transition-state theory on r2SCAN+rVV10 gives the reaction O-H* + Ti(NMe2)4 → O-Ti(NMe2)3* + HNMe2 (Ti(NMe2)4 = tetrakis(dimethylamido)titanium) at a full inhibitor layer of acetic acid (bound by AcOH + OH* → C2H3O2* + H2O; 3.4 per nm²) on a-SiO2 slab with 4.1 surface OH per nm² (surface cell area 1.45 nm², p = 10 Pa) (remark: not checked against measurements; from a constrained structure, not a true saddle; one patch of a glass that a learned potential made; the slab has a lower form; with estimated vibrations) a log10(net TOF / s⁻¹) at 150 °C, without competing reactions of -7.7, a log10(net TOF / s⁻¹) at 250 °C, without competing reactions of -7.2 and a log10(net TOF / s⁻¹) at 350 °C, without competing reactions of -6.9.

transition-state theory on optB88-vdW//r2SCAN+rVV10 predicts that the reaction O-[C6H15Si]* + MoCl5 → O-MoCl4* + [C6H15Si]Cl at a full inhibitor layer of butyl(dimethylamino)dimethylsilane (bound by SiMe2(nBu)(NMe2) + H* → SiC6H15* + C2H7N; 2.7 per nm²) on a-Al2O3 slab with 7.2 surface OH per nm² (surface cell area 1.11 nm², p = 10 Pa) (remark: not checked against measurements; an unconfirmed saddle; one patch of a glass that a learned potential made; the separated products may be too high; the slab has a lower form; with estimated vibrations) has a log10(net TOF / s⁻¹) at 250 °C, without competing reactions of -13.3, a log10(net TOF / s⁻¹) at 400 °C, without competing reactions of -10.9 and a log10(net TOF / s⁻¹) at 550 °C, without competing reactions of -9.3.

transition-state theory on optB88-vdW//r2SCAN+rVV10 predicts that the reaction O-H* + PCl3 → O-PCl2* + HCl on amorphous HfO2 with 6.7 OH per nm² (1.19 nm² cell, gas at 10 Pa) (remark: r2SCAN+rVV10 missed its lab check on sticking probabilities; one patch of a glass that a learned potential made; other bonds change too; the adsorbed product is no minimum; with estimated vibrations) has a log10(net TOF / s⁻¹) at 150 °C, without competing reactions of 1.9, a log10(net TOF / s⁻¹) at 250 °C, without competing reactions of 1.3, a log10(net TOF / s⁻¹) at 350 °C, without competing reactions of 0.9 and a log10(net TOF / s⁻¹) at 450 °C, without competing reactions of 0.6.

transition-state theory on rev-vdW-DF2//r2SCAN+rVV10 gives the reaction [C5HF6O2]* + MoO2Cl2 → Cl* + [C5HF6O2]MoO2Cl at a full inhibitor layer of hexafluoroacetylacetone (enol) (bound by Hhfac + NH2* → C5HO2F6* + NH3; 1.7 per nm²), less one molecule per cell, on amorphous Si3N4 film surface with NH2 and NH site densities of 4.3 and 4.3 nm⁻², respectively (surface cell area 1.16 nm², p = 10 Pa) (remark: not checked against measurements; its edge-sharing tetrahedra may be unusually reactive; one patch of a glass that a learned potential made; the slab has a lower form; with estimated vibrations) a log10(net TOF / s⁻¹) at 250 °C, without competing reactions of -14.3, a log10(net TOF / s⁻¹) at 400 °C, without competing reactions of -11.2 and a log10(net TOF / s⁻¹) at 550 °C, without competing reactions of -9.1.

transition-state theory on ωB97M-V//r2SCAN+rVV10 gives the reaction Ru(tmm)(CO)3 → Ru(tmm)(CO)2* + CO (Ru(tmm)(CO)3 = tricarbonyl(trimethylenemethane)ruthenium) at a full inhibitor layer of butanethiol (bound by BuSH + OH* → C4H9S* + H2O; 2.7 per nm²), less one molecule per cell, on a-TiO2 slab with 4.1 surface OH per nm² (surface cell area 1.46 nm², p = 10 Pa) (remark: not checked against measurements; from a constrained structure, not a true saddle; its electronic state is in doubt; one patch of a glass that a learned potential made; with estimated vibrations) a log10(net TOF / s⁻¹) at 150 °C, without competing reactions of -16.5, a log10(net TOF / s⁻¹) at 250 °C, without competing reactions of -13.5 and a log10(net TOF / s⁻¹) at 350 °C, without competing reactions of -11.5.

transition-state theory on rev-vdW-DF2//r2SCAN+rVV10 gives the reaction [Cl]* + Ru(EtCp)2 → EtCp* + [Cl]Ru(EtCp) (Ru(EtCp)2 = bis(ethylcyclopentadienyl)ruthenium) at a full inhibitor layer of dichlorodimethylsilane (bound by SiMe2Cl2 → SiC2H6Cl* + Cl*; 1.7 per nm²) on bare TiN(100) slab (surface cell area 1.78 nm², p = 10 Pa) (remark: not checked against measurements; no saddle was found; the products lie above the transition state; with estimated vibrations) a log10(net TOF / s⁻¹) at 150 °C, without competing reactions of -34.1, a log10(net TOF / s⁻¹) at 250 °C, without competing reactions of -27.1 and a log10(net TOF / s⁻¹) at 350 °C, without competing reactions of -22.3.

transition-state theory on optB88-vdW//r2SCAN+rVV10 gives the reaction [C4H9O3P]H* + Ru(EtCp)2 → [C4H9O3P]Ru(EtCp)* + EtCpH (Ru(EtCp)2 = bis(ethylcyclopentadienyl)ruthenium) at a full inhibitor layer of butylphosphonic acid (bound by BuPO3H2 → PC4H10O3* + ½ H2; 5.4 per nm²) on clean Cu(111) (surface cell area 1.48 nm², p = 10 Pa) (remark: not checked against measurements; from a constrained structure, not a true saddle; the final products' energy is unknown; with estimated vibrations) a log10(net TOF / s⁻¹) at 150 °C, without competing reactions of -69.9, a log10(net TOF / s⁻¹) at 250 °C, without competing reactions of -56.6 and a log10(net TOF / s⁻¹) at 350 °C, without competing reactions of -47.6.

transition-state theory on optB88-vdW//r2SCAN+rVV10 gives the reaction MoO2Cl2 → MoO2Cl* + Cl* at a full inhibitor layer of 3-hexyne (bound by hexyne → C6H9* + ½ H2; 3.4 per nm²) on clean W(110) (surface cell area 1.48 nm², p = 10 Pa) (remark: not checked against measurements; from a constrained structure, not a true saddle; the product can fall back, so it assumes a further step that takes 1 s; the top may be a constrained point on the way into the layer; with estimated vibrations) a log10(net TOF / s⁻¹) at 250 °C, without competing reactions of -2.2, a log10(net TOF / s⁻¹) at 400 °C, without competing reactions of -4.8 and a log10(net TOF / s⁻¹) at 550 °C, without competing reactions of -6.5.